DFT results

According to MACE-MPA-0 (machine-learned potential), W₂HfTiN₄ (space group Pmm2) has a modulus of rigidity (Hill average) of 137.6 GPa, an isotropic Young's modulus in the Voigt–Reuss–Hill (VRH) scheme of 361.8 GPa, a Poisson's ratio (Voigt–Reuss–Hill average) of 0.314, a speed of sound (longitudinal, polycrystalline) of 6.242 km s⁻¹, a S-wave velocity of the polycrystalline material of 3.249 km s⁻¹ and an elastic-constant Debye temperature TD of 496.7 K.
At the PET-OMat-S+D3(BJ) (machine-learned potential) level, AlHg₂AgTe₄ (space group I4̄2m) shows a modulus of rigidity (Hill average) of 13.88 GPa, an isotropic Young's modulus in the Voigt–Reuss–Hill (VRH) scheme of 37.60 GPa, an elastic modulus C11 of 55.04 GPa, an elastic modulus C12 of 37.77 GPa, an elastic modulus C13 of 38.20 GPa and an elastic modulus C33 of 50.74 GPa.